Computed values

formula  case  method  remark  gas-phase electronic contribution to ΔG‡ at 25 °C [kJ mol⁻¹]  continuum solvation component of the Gibbs free energy barrier at 25 °C [kJ mol⁻¹]  zero-point energy contribution to the Gibbs free energy of activation at 25 °C [kJ mol⁻¹]  thermal enthalpy term ΔH‡_therm of the Gibbs energy of activation at 25 °C [kJ mol⁻¹]  entropy term (-TΔS) of the free energy barrier at 25 °C [kJ mol⁻¹]
acid hydrolysis of the Si-O bond in Si(OH)₂F-OH by aqueous H₃O⁺  with 3 extra explicit water molecules and 1 M etchant, via an associative route  ωB97M-V/SMD//B3LYP-D4  this method missed its lab check; probably too high, as the hydronium must stay beside the bond  -31.7  17.7  17.3  -6.3  65.2
Zr silicate Zr-O scission by HF₂⁻ (ZrF₃-OSi(OH)₃ cluster, aqueous phase)  explicit solvation by 3 further H2O, 1 mol dm⁻³ etchant, mechanism in which the metal first coordinates the new ligand  ωB97M-V/SMD//B3LYP-D4  this method missed its lab check; the metal has fewer neighbors than in many solids, so may react far more easily than its film; the metal may hold too few waters; ωB97M-V's barriers on metals are below measured ones; forms with a further bridge, which can be much lower, were left out  65.8  -35.2  2.4  -0.9  3.1
the aqueous cleavage of the Si-H bond of SiH(SiH3)(OH)-H (a cluster model of silicon) by HF2⁻  3 further explicit waters, etchant at 1 mol/L, associative path  ωB97M-V/SMD//B3LYP-D4  this method missed its lab check  -43.9  35.1  11.2  -1.8  53.7
Si-N bond breaking by H₃PO₄(aq) plus H₃O⁺(aq) in SiCN modeled as a Si(CH₃)(OH)₂-NHSiH₃ cluster  reactants plus 3 explicit H2O, preformed etchant complex conc. 1 M, associative mechanism  ωB97M-V/SMD//B3LYP-D4  this method missed its lab check; ωB97M-V's Si-N barriers are far below those from measured etch rates  -62.0  14.7  26.1  -5.4  68.8
aqueous cleavage of the Si-N bond of Si(OPO(OH)2)(OH)2-NHSiH3 (a cluster model of nitride in phosphoric acid) by H2PO4⁻  with 3 extra explicit water molecules and 1 M etchant, via an associative route  ωB97M-V/SMD//B3LYP-D4  this method missed its lab check; ωB97M-V's Si-N barriers are far below those from measured etch rates  114.8  -91.6  7.0  -3.2  7.5
aqueous oxidation of the Ge-Ge bond of GeH2-Ge on an edge of a ten-atom cage cut from germanium and capped with H, as on a (100) face (a cluster model of germanium) by H2O2  concerted oxidation with 3 additional explicit waters, etchant concentration 1 mol L⁻¹  ωB97M-V/SMD//B3LYP-D4  this method missed its lab check; B3LYP-D4 and ωB97M-V disagree, so the saddle may be misplaced; probably too high, as this functional overestimates saddles with a long O-O bond; ωB97M-V's barriers for Ge and SiGe are far above those from measured etch rates  75.7  46.5  -3.7  2.0  52.2
the aqueous cleavage of the Si-Si bond of SiH(OSiH3)2-SiH3 (a cluster model of silicon's native oxide) by OH⁻ with N(CH3)4⁺  3 further explicit waters, etchant at 1 mol/L, its parts already together, associative path  ωB97M-V/SMD//B3LYP-D4  this method missed its lab check  -49.9  13.0  3.6  -2.4  64.7
the aqueous cleavage of the Y-O bond of Y(OH)2(H2O)-OY(OH)2(H2O) (a cluster model of Y2O3) by HF  3 further explicit waters, etchant at 1 mol/L, a path on which the metal first binds the new group  ωB97M-V/SMD//B3LYP-D4  this method missed its lab check; the metal has fewer neighbors than in many solids, so may react far more easily than its film; the metal may hold too few waters; ωB97M-V's barriers on metals are below measured ones; forms with a further bridge, which can be much lower, were left out  36.3  -4.0  2.6  -6.5  15.5
acidic hydrolytic scission of Si-H in the SiGe cluster model SiH(GeH₃)₂-H by H₃O⁺ in water  reactants plus 3 explicit H2O, etchant conc. 1 M, direct non-adduct route  ωB97M-V/SMD//B3LYP-D4  this method missed its lab check; probably too high, as the hydronium must stay beside the bond  80.3  0.6  1.2  -1.4  55.3
edge-site SiH₂-Si bond of a Si10 cluster model of H-terminated Si(100), oxidized in water by a H₂O₂ + NH₃ mixture  1 mol dm⁻³ preassociated etchant, 3 further water molecules treated explicitly, oxidation in more than one elementary step  ωB97M-V/SMD//B3LYP-D4  this method missed its lab check  46.5  -30.1  7.2  -0.2  59.3
Si–N bond cleavage by aqueous OH⁻ in the silicon nitride cluster model Si(NH₂)₂(OH)-NHSiH₃  with 6 extra explicit water molecules and 1 M etchant, via an associative route  ωB97M-V/SMD//B3LYP-D4  this method missed its lab check; ωB97M-V's Si-N barriers are far below those from measured etch rates  88.6  -34.4  -5.0  -2.9  7.3
aqueous oxidation of the Si-Ge bond of Si(OH)2-Ge on an edge of a ten-atom cage cut from silicon and capped with H, as on a (100) face, with Si elsewhere (a cluster model of SiGe) by HO2⁻  microsolvated by 3 additional H2O, c(etchant) = 1 mol/L, oxidation in multiple steps  ωB97M-V/SMD//B3LYP-D4  this method missed its lab check; ωB97M-V's barriers for Ge and SiGe are far above those from measured etch rates  18.2  22.9  -2.6  -1.9  3.9
cleavage of the Si–C bond in Si(OH)₃-CH₃, a molecular model of low-k organosilicate glass, by the F⁻ ion in water  1 extra explicit H2O, 1 M etchant, associative mechanism  ωB97M-V/SMD//B3LYP-D4  this method missed its lab check; B3LYP-D4 and ωB97M-V disagree, so the saddle may be misplaced; with so few waters the barrier may be far off  100.2  37.0  -6.1  -1.9  5.6
aqueous reaction in which H₂O₂ combined with HCl oxidizes the silicon–silicon bond of SiH₂F-SiH₃ (a molecular model of silicon)  3 additional explicit water molecules, 1 M preassociated etchant, single-step oxidation  ωB97M-V/SMD//B3LYP-D4  this method missed its lab check  99.6  -59.6  3.0  -0.4  50.8
the aqueous cleavage of the Ge-Si bond of GeH(SiH3)2-SiH3 (a cluster model of SiGe) by water (helped by NH3)  3 further explicit waters, etchant at 1 mol/L, direct path with no adduct  ωB97M-V/SMD//B3LYP-D4  this method missed its lab check; ωB97M-V's barriers for Ge and SiGe are far above those from measured etch rates  139.8  -23.9  6.3  -1.4  57.4
Si–N bond-breaking reaction between H₃PO₄ and Si(NH₂)₃-NH₂ (silicon nitride in the cluster approximation) under aqueous conditions  with 6 extra explicit water molecules and 1 M etchant, via an associative route  ωB97M-V/SMD//B3LYP-D4  this method missed its lab check; ωB97M-V's Si-N barriers are far below those from measured etch rates  37.3  27.1  -18.2  5.5  -11.1
aqueous cleavage of the Ge-O bond of Ge(GeH3)2(OH)-OGeH3 (a cluster model of germanium's native oxide) by HF with H3O⁺  extra explicit H2O: 3, etchant: 1 mol/L, preassociated, pathway: direct, no adduct  ωB97M-V/SMD//B3LYP-D4  this method missed its lab check; a lower path may exist  45.4  -17.5  -11.6  1.1  -2.0
NH₃-assisted hydrolysis of the Si–N bond in the silicon nitride cluster model Si(NH₂)F₂-N(SiH₃)₂ in aqueous solution  with 3 extra explicit water molecules and 1 M etchant, via an associative route  ωB97M-V/SMD//B3LYP-D4  this method missed its lab check; ωB97M-V's Si-N barriers are far below those from measured etch rates  -46.1  22.2  6.2  1.2  50.9
the aqueous cleavage of the Si-O bond of Si(OH)2F-OSiH3 (a cluster model of SiO2) by HF2⁻  4 further explicit waters, etchant at 1 mol/L, associative path  ωB97M-V/SMD//B3LYP-D4  this method missed its lab check  -77.4  37.0  15.0  -1.8  56.1
water-induced Ti–O bond scission in aqueous Ti(OH)₃-OTi(OH)₃ (a molecular model of TiO₂)  model with 6 extra explicit waters, bond hydrolysis in pure water  ωB97M-V/SMD//B3LYP-D4  this method missed its lab check; the metal has fewer neighbors than in many solids, so may react far more easily than its film; the metal may hold too few waters; ωB97M-V's barriers on metals are below measured ones; forms with a further bridge, which can be much lower, were left out  62.4  -32.6  -0.1  -3.5  7.2
aqueous cleavage of the Si-C bond of Si(OH)2-CH2 in the ring Si(OH)2CH2(SiH2CH2)2 (a cluster model of SiC or SiCO) by HF  with 3 extra explicit water molecules and 1 M etchant, via an associative route  ωB97M-V/SMD//B3LYP-D4  this method missed its lab check; a lower path may exist  116.3  -0.3  3.2  -0.4  51.2